First-principles data

Rh in Fm-3m, randomly placed Sb atoms on Rh sites, 12.0 per 100 lattice sites, atoms at rest, averaged over directions by PBEsol + Kubo-Greenwood => residual resistivity 47.0 μΩ cm, residual resistivity per defect concentration 3.9 μΩ cm per % of sites
Al in Fm-3m, randomly placed I atoms on Al sites, 5.8 per 100 lattice sites, atoms at rest, averaged over directions by LDA + Kubo-Greenwood on PBEsol geometries (remark: the lattice partly rebuilt itself on relaxing; a cell changed shape, which a film might not allow) => residual resistivity 27.4 μΩ cm, residual resistivity per defect concentration 4.7 μΩ cm per % of sites